Simulation summary

Rb2ZrCl2I4(001) surface (C2/m, monoclinic), 19.2-Å-thick slab by sX-LDA → calculated E_g 2.53 eV
A15 Mo3Sn, scandium substitutional on molybdenum (Sc_Mo), 1 out of 24 by r2SCAN meta-GGA → electronic density of states near the Fermi level (within about 0.4 eV) 0.535 states/eV per atom
SiSn(001) surface (Fmmm, orthorhombic), 5.5 Å thick hydrogen-passivated film by r2SCAN meta-GGA → nucleus-to-nucleus film thickness excluding hydrogen atoms 3.671 angstrom, shortest distance between non-H atoms 2.428 angstrom
BaMnPF (P4/nmm), (100) surface, 7.9 Å film by PBEsol+DMFT → largest screened d-shell local moment in the paramagnetic phase 4.504 μB, max. instantaneous d moment 4.561 μB
zirconium telluride (ZrTe), bromine substitutional on tellurium (Br_Te) in a sheet, 1 out of 18 by DFT (PBEsol) (remark: doubtful) → substitution energy E_sub 0.42 eV
SnGeS3 (P2_1/c, monoclinic), 2D sheet, 1L by DFT-LDA → electron affinity χ 3.71 eV
LaYCu2O4 (P-3m1), (11-20) surface, 9.2 Å film by vdW-DF3-opt2 → electron affinity χ 2.11 eV
Ti2Pd2Ag intermetallic, slab cut parallel to the (100) plane, film thickness ~15 Å, plane indexed on the ordered lattice, Au replacing the outermost Pd atoms by HISS → calculated E_g 0.00 eV
O3-NaCoO2 (R-3m), (11-20) surface, 5.8 Å film by r2SCAN meta-GGA (remark: doubtful: the run may have ended in a false, metastable or unconverged electronic or spin state) → γ_surf 1.90 J/m2
SmBi2O4Br (P4/mmm, tetragonal), neutral hydrogen in an interstitial position (H_i), 32-atom supercell, elemental reference states by DFT (PBEsol) → formation energy E_f 0.19 eV
Fe2Pt2Cu3Ni3 intermetallic (Pm, monoclinic) by DFT (PBEsol) → average distance between Ni and its 12 nearest neighbours 2.555 angstrom, average distance between Cu and its 12 nearest neighbours 2.559 angstrom
CuAl4 intermetallic (I4/mmm, tetragonal) by rev-vdW-DF2 → electronic density of states near the Fermi level (within about 0.4 eV) 0.337 states/eV per atom
SnGe2Si4 (P1, triclinic), gallium substitutional on germanium (Ga_Ge) (site 3 of 4), 1 out of 8 by HSE06 hybrid DFT → electronic density of states near the Fermi level (within about 0.4 eV) 0.056 states/eV per atom
beta-NaN3, neutral oxygen in an interstitial position (O_i), cell size N_atoms = 32 by DFT (PBEsol) → total magnetic moment per cell 2 μB, largest local magnetic moment (spin contribution) 0.505 μB
Ti3TaW4 (Cmm2) by EAM (force field) → lowest optical phonon frequency at Γ (imaginary shown as negative) 27.03 cm-1
NaCu2H2Se2O10 (C2/m, monoclinic), neutral vacant hydrogen site (Va_H), cell size N_atoms = 34 by HSE06 hybrid DFT → calculated max. energy gap near E_F 1.028 eV, calculated occupied-unoccupied gap 0.593 eV, total magnetic moment per cell 1 μB, largest local magnetic moment (spin contribution) 0.563 μB
copper iron antimonide (CuFeSb) (P4/nmm, tetragonal), (100)-oriented surface, 3.8-Å-thick slab by HSE06 hybrid DFT (remark: doubtful: it includes the strain energy of another functional's geometry) → γ_surf 0.80 J/m2
VNi3 intermetallic (Pmmn, orthorhombic) by PET-OMat-S (machine-learned potential) → lowest optical phonon frequency at Γ (imaginary shown as negative) 135.6 cm-1
NpS2 (P4/nmm), (001) surface, 22.4 Å film by HSE06 hybrid DFT → electronic density of states near the Fermi level (within about 0.2 eV) 0.233 states/eV per atom, spin polarization near E_F 35.51 %, largest local magnetic moment (spin contribution) 3.518 μB
LaLuO3 (P63/mmc) by HSE06 hybrid DFT → formation energy from the elements -3.64 eV per atom
hafnium silver germanide (HfAgGe2) (P4/nmm, tetragonal) by DFT (PBEsol) → calculated E_g 0.00 eV
ZrTeS4, bromine substitutional on sulfur (Br_S) (next to 2 Te and 1 Zr) in a sheet, 1 out of 48 by HSE12s (remark: doubtful: the cells may differ in a second way, such as a distortion that only some of them made, so their differences needn't come from the stated change) → electron affinity χ 4.67 eV
Zr3Ti3Ge2P (P-62m, hexagonal), neutral boron in an interstitial position (B_i), cell size N_atoms = 27 by r2SCAN meta-GGA → largest atomic shift in the host crystal 0.195 angstrom
Mg3Y intermetallic (Pm-3m, cubic) by LAK (remark: doubtful) → electronic density of states near the Fermi level (within about 0.4 eV) 0.659 states/eV per atom